When Si on Ga's site next to a vacancy of Zn in InGaZnO4 [P2/m] (Ga and Zn ordered in rows, charge 0, spin 1/2, about C1 symmetry, nucleus: O with 1 Ga at 1.89 Å and 1 Zn at 1.99 Å, with the most spin) is calculated with DD-PBE0 on HSE06 geometries (remark: this charge is never the stable one), the ¹⁷O isotropic hyperfine coupling constant is -47.1 MHz, the A_dip(¹⁷O) (A∥ = A_iso + 2A_dip) is -128 MHz, the ¹⁷O C_Q is -13.9 MHz and the N↑ − N↓ in the atom's Voronoi cell is 0.856 electrons.